Within PBEsol, Pd7Pb (Fm-3m) is found to have an average volume per atom of 15.5 A^3/atom.